According to PET-OMat-S (machine-learned potential), SrMgAg2In2 [P-3m1, trigonal] (remark: without LO-TO splitting) has a highest optical phonon frequency at Γ of 171 cm⁻¹.

According to r2SCAN, a Si-for-Ga substitution in La4GaSn3 [Pmm2, orthorhombic] (1 in every 4 substituted) has an electronic density of states near the Fermi level (within about 0.4 eV) of 0.760 states/eV per atom.

At the r2SCAN level, a neutral Ru monovacancy in RuRh2Pt6 [C2/m, monoclinic] (36 atoms per supercell) shows an average outward movement of the atoms coordinating the defect site of -0.023 Å and a max. displacement of host atoms of 0.046 Å.

At the AM05 level, a Ga-for-Cd substitution in MgCd2HgTe4 [Amm2, orthorhombic] (1 in every 8 substituted) shows a calculated widest gap in the density of states around E_F of 0.389 eV and a calculated E_gap (HOMO-LUMO) of 0.000 eV.